* bare Mo(110), reaction [C6H5N]H* + SiH3(NiPr2) → [C6H5N]SiH3* + HNiPr2 (SiH3(NiPr2) = (diisopropylamino)silane) at a full inhibitor layer of aniline (bound by aniline → C6H6N* + ½ H2; 2.6 per nm²), 1.54 nm² cell: r2SCAN+rVV10 (remark: not checked against measurements; an unconfirmed saddle) E_TS − E(separated reactants) 1.13 eV, barrier height measured from the adsorbed state 1.73 eV
* amorphous Si3N4 with 4.3 NH2 and 4.3 NH per nm², reaction [C5HF6O2]* + MoCl5 → Cl* + [C5HF6O2]MoCl4 at a full inhibitor layer of hexafluoroacetylacetone (enol) (bound by Hhfac + NH2* → C5HO2F6* + NH3; 1.7 per nm²), less one molecule per cell,, 1.16 nm² cell: optB88-vdW//r2SCAN+rVV10 (remark: not checked against measurements; a higher saddle may lie on the way; its edge-sharing tetrahedra may be unusually reactive; one patch of a glass that a learned potential made; other bonds change too; the slab has a lower form) E_TS − E(separated reactants) 0.73 eV, barrier height measured from the adsorbed state 2.06 eV
* OH-terminated amorphous Al₂O₃ (7.2 OH nm⁻²), reaction O-H* + MoO2Cl2 → O-MoO2Cl* + HCl at a full inhibitor layer of 2,2,6,6-tetramethyl-3,5-heptanedione (enol) (bound by Hthd + OH* → C11H19O2* + H2O; 1.8 per nm²), less one molecule per cell,, 1.11 nm² cell: r2SCAN+rVV10 (remark: not checked against measurements; one patch of a glass that a learned potential made; the slab has a lower form) E_TS − E(separated reactants) -0.99 eV, barrier height measured from the adsorbed state 0.67 eV, ΔE_rxn (separated reactants → adsorbed products) -1.30 eV, overall energy change of reaction from isolated reactants to isolated products -0.86 eV
* OH-terminated amorphous SiO₂ (4.1 OH nm⁻²), reaction O-[C4H12NSi]* + Hf(OiPr)4 → O-Hf(OiPr)3* + [C4H12NSi]OiPr (Hf(OiPr)4 = tetraisopropoxohafnium) at a full inhibitor layer of bis(dimethylamino)dimethylsilane (bound by SiMe2(NMe2)2 + H* → SiC4H12N* + C2H7N; 2.1 per nm²), less one molecule per cell,, 1.45 nm² cell: HSE06-D3(BJ)//r2SCAN+rVV10 (remark: not checked against measurements; an unconfirmed saddle; one patch of a glass that a learned potential made; the reference layer relaxed to a lower form; the slab has a lower form) E_TS − E(separated reactants) 0.57 eV
* Ru (0001), bare, reaction HfCp(NMe2)3 → C11H22HfN3* + H* (by C-H scission; HfCp(NMe2)3 = (cyclopentadienyl)tris(dimethylamido)hafnium) at a full inhibitor layer of 1,2,4-triazole (bound by triazole → C2H3N3*; 3.8 per nm²), less one molecule per cell,, 1.57 nm² cell: r2SCAN+rVV10 (remark: not checked against measurements) E_TS − E(separated reactants) -0.46 eV, barrier height measured from the adsorbed state 0.88 eV, inhibitor-induced shift in transition-state energy (inhibited minus uninhibited surface, each at its best site) 2.59 eV, ΔE_rxn (separated reactants → adsorbed products) -1.43 eV
* bare Cu(111), reaction [C8H17S]* + Ru(tmm)(CO)3 → [C8H17S]Ru(tmm)(CO)2* + CO (Ru(tmm)(CO)3 = tricarbonyl(trimethylenemethane)ruthenium) at a full inhibitor layer of 1-octanethiol (bound by OctSH → C8H17S* + ½ H2; 6.1 per nm²), less one molecule per cell,, 1.48 nm² cell: r2SCAN+rVV10 (remark: not checked against measurements; a structure isn't fully relaxed; from a constrained structure, not a true saddle; other bonds change too) E_TS − E(separated reactants) 2.68 eV, barrier height measured from the adsorbed state 3.26 eV
* amorphous HfO2 with 6.7 OH per nm², reaction O-H* + HfCp2Me2 → O-Hf(C5H5)2Me* + CH4 (HfCp2Me2 = bis(cyclopentadienyl)dimethylhafnium) at a full inhibitor layer of bis(dimethylamino)dimethylsilane (bound by SiMe2(NMe2)2 + H* → SiC4H12N* + C2H7N; 1.7 per nm²), 1.19 nm² cell: optB88-vdW//r2SCAN+rVV10 (remark: not checked against measurements; one patch of a glass that a learned potential made) E_TS − E(separated reactants) 1.21 eV, barrier height measured from the adsorbed state 2.03 eV, inhibitor-induced shift in transition-state energy (inhibited minus uninhibited surface, each at its best site) 1.67 eV, ΔE_rxn (separated reactants → adsorbed products) -0.80 eV, overall energy change of reaction from isolated reactants to isolated products -0.92 eV
* SiBCN glass (H atomic fraction 8%, model stoichiometry Si₂₈B₂₄N₅₄C₈H₁₀), reaction B-N + NH3 → B-NH2 + H-N of one molecule with one B-N bond, at one 1.46 Å bond picked for a low transition state, with the attacked B bonded to 1 N and 2 C, and the leaving N to 1 B and 2 Si at angles of 98° and 130° to the bond: r2SCAN+rVV10 (remark: barely checked against measurements; the glass is a bond-switching model; this glass's gap and easiest reactions may be those of defects; probably about 0.2 eV too low, to judge by coupled cluster on molecules; the attacked bond doesn't fully break) ΔE‡ (relative to the separated gas molecule and glass) -0.09 eV, barrier height from the molecule's lowest-energy configuration adjacent to the bond 1.23 eV
* clean (100) surface of TiN, reaction Ru(tmm)(CO)3 → Ru(tmm)(CO)2* + CO* (Ru(tmm)(CO)3 = tricarbonyl(trimethylenemethane)ruthenium) at a full inhibitor layer of hexanethiol (bound by HexSH → C6H13S* + ½ H2; 5.6 per nm²), less one molecule per cell,, 1.78 nm² cell: r2SCAN+rVV10 (remark: not checked against measurements; a higher saddle may lie on the way; from a constrained structure, not a true saddle) E_TS − E(separated reactants) 1.72 eV, inhibitor-induced shift in transition-state energy (inhibited minus uninhibited surface, each at its best site) 2.49 eV
* bare W(110), reaction Hf(MeCp)2Me(OMe) → C14H19HfO* + H* (by C-H scission; Hf(MeCp)2Me(OMe) = methoxo(methyl)bis(methylcyclopentadienyl)hafnium) at a full inhibitor layer of aniline (bound by aniline → C6H6N* + ½ H2; 2.0 per nm²), 1.48 nm² cell: r2SCAN+rVV10 (remark: not checked against measurements) E_TS − E(separated reactants) -0.31 eV, barrier height measured from the adsorbed state 0.82 eV, inhibitor-induced shift in transition-state energy (inhibited minus uninhibited surface, each at its best site) 2.63 eV, ΔE_rxn (separated reactants → adsorbed products) -1.18 eV
* OH-terminated amorphous TiO₂ (4.1 OH nm⁻²), reaction Ru(tmm)(CO)3 → Ru(tmm)(CO)2* + CO (Ru(tmm)(CO)3 = tricarbonyl(trimethylenemethane)ruthenium) at a full inhibitor layer of trimethoxy(propyl)silane (bound by Si(nPr)(OMe)3 + H* → SiC5H13O2* + CH4O; 2.0 per nm²), 1.46 nm² cell: r2SCAN+rVV10 (remark: not checked against measurements; one patch of a glass that a learned potential made) E_TS − E(separated reactants) 1.29 eV, barrier height measured from the adsorbed state 1.95 eV, inhibitor-induced shift in transition-state energy (inhibited minus uninhibited surface, each at its best site) 0.31 eV, ΔE_rxn (separated reactants → adsorbed products) 0.76 eV, overall energy change of reaction from isolated reactants to isolated products 1.03 eV
* hydrogen-free a-SiOC containing 9 at.% carbon (Si₄₂C₁₀O₆₄ cell), reaction Si-C + H2 → Si-H + H-C of one molecule with one Si-C bond, at one 1.89 Å bond picked as typical, with the attacked Si bonded to 3 O and 1 C, and the leaving C to 4 Si at angles of 107°, 114° and 117° to the bond: PBE0-D3(BJ) on r2SCAN+rVV10 geometries (remark: barely checked against measurements; the glass is a bond-switching model; other bonds change too; probably about 0.2 eV too low, to judge by coupled cluster on molecules) ΔE‡ (relative to the separated gas molecule and glass) 3.10 eV, barrier height from the molecule's lowest-energy configuration adjacent to the bond 3.26 eV
* BPSG with an atomic ratio B:P:Si = 3:2:14 (modeled as Si₂₈B₆P₄O₇₅), reaction P-O + HF → P-F + H-O of one molecule with one P-O bond, at one 1.56 Å bond picked for a low transition state, with the attacked P bonded to 4 O, and the leaving O to 1 P and 1 Si at an angle of 147° to the bond: rev-vdW-DF2 on r2SCAN+rVV10 geometries (remark: barely checked against measurements; the glass is a bond-switching model; other bonds change too; probably about 0.2 eV too low, to judge by coupled cluster on molecules; the highest of 3 saddles; the H passes by way of another atom; a higher saddle may lie on the way) ΔE‡ (relative to the separated gas molecule and glass) 0.45 eV, barrier height from the molecule's lowest-energy configuration adjacent to the bond 0.67 eV
* Cu₂O(100) with 5.6 bridging OH/nm² (model of native copper oxide), reaction [C2H3O2]* + Ru(tmm)(CO)3 → [C2H3O2]Ru(tmm)(CO)2* + CO (Ru(tmm)(CO)3 = tricarbonyl(trimethylenemethane)ruthenium) at a full inhibitor layer of acetic acid (bound by AcOH + OH* → C2H3O2* + H2O; 5.6 per nm²), less one molecule per cell,, 1.43 nm² cell: optB88-vdW//r2SCAN+rVV10 (remark: not checked against measurements; an unconfirmed saddle) E_TS − E(separated reactants) 1.24 eV, barrier height measured from the adsorbed state 2.10 eV
* amorphous Hf₂Si₂O₅N₂ network, reaction Hf-N + H2O → Hf-OH + H-N of one molecule with one Hf-N bond, at one 2.01 Å bond picked for a low transition state, with the attacked Hf bonded to 3 O and 2 N, and the leaving N to 4 Hf at angles of 96°, 103° and 151° to the bond: rev-vdW-DF2 on r2SCAN+rVV10 geometries (remark: barely checked against measurements; a learned potential made the glass; other bonds change too; probably about 0.2 eV too low, to judge by coupled cluster on molecules; the search is unsure in glasses with a metal; the attacked bond doesn't fully break) ΔE‡ (relative to the separated gas molecule and glass) -0.53 eV, barrier height from the molecule's lowest-energy configuration adjacent to the bond 0.15 eV
* native oxide of molybdenum, modeled as amorphous MoO₃ with 4.1 OH per nm², reaction O-H* + MoO2Cl2 → O-MoO2Cl* + HCl at a full inhibitor layer of aniline (bound by aniline + OH* → C6H6N* + H2O; 2.7 per nm²), less one molecule per cell,, 1.46 nm² cell: optB88-vdW//r2SCAN+rVV10 (remark: not checked against measurements; from a constrained structure, not a true saddle; one patch of a glass that a learned potential made) E_TS − E(separated reactants) -0.20 eV, inhibitor-induced shift in transition-state energy (inhibited minus uninhibited surface, each at its best site) -0.20 eV